* reaction O2* → 2 O* on Ru(0001) precovered with 2.9 tmm per nm², 1.02 nm² cell, tmm: trimethylenemethane: harmonic transition-state theory on RPBE//rev-vdW-DF2 (remark: any barrier to entering the layer is left out; no saddle, as the path falls straight to the products) log10 of the probability of reaction per impinging gas molecule at 300 °C, provided the layer does not block it 0.0
* the reaction N2H4* → NH2NH* + H* on Mo(110) precovered with 6.2 Br per nm², 1.12 nm² cell: harmonic transition-state theory on optB88-vdW//rev-vdW-DF2 (remark: the same calculation in rev-vdW-DF2 missed its lab check on clean surfaces' barriers; any barrier to entering the layer is left out) log10 of the probability of reaction per impinging gas molecule at 300 °C, provided the layer does not block it 0.0
* the reaction Al(CH3)3* → Al(CH3)2* + CH3* on Rh(111) precovered with 6.0 Cl per nm², 1.01 nm² cell: harmonic transition-state theory on RPBE//rev-vdW-DF2 (remark: the layer rearranges into a higher form than its reference, and a lower one may exist; may be too fast, as any rise to the separated fragments isn't counted) log10 of the probability of reaction per impinging gas molecule at 300 °C, provided the layer does not block it -9.9
* reaction Al(CH3CH(CH2)CH3)3* → Al(CH3CH(CH2)CH3)2* + CH3CH(CH2)CH3* on Al-terminated θ-CuAl2(001) precovered with 1.6 acac per nm², 1.83 nm² cell, acac: acetylacetonate: harmonic transition-state theory on RPBE//rev-vdW-DF2 (remark: only an estimate, as no saddle converged; may be too fast, as any rise to the separated fragments isn't counted) log10 of the probability of reaction per impinging gas molecule at 300 °C, provided the layer does not block it -24.1
* reaction HCl* → Cl* + H* on Al/Ni-terminated NiAl(110) precovered with 8.5 O per nm², lateral cell area: 0.94 nm²: harmonic transition-state theory on RPBE//rev-vdW-DF2 (remark: the barrier may be too high, as the path starts above the reactants' lowest state; the surface itself rearranges; the layer rearranges into a higher form than its reference, and a lower one may exist) log10 of the probability of reaction per impinging gas molecule at 300 °C, provided the layer does not block it -9.9